Computed values

We ran PBEsol on MgZn3SSe3 (#156) and found that its bulk modulus B is 62 GPa.

We ran MACE-MPA-0 (machine-learned potential) on W3VSi8 (Cmmm) and found that its bulk modulus B is 271 GPa.

When InTaNi2 (P4/mmm) is calculated with HSE06, the bulk modulus B is 159 GPa.

We ran PET-OMAD-S (machine-learned potential) on Ag2Sn3 (#194) and found that its bulk modulus B is 62 GPa.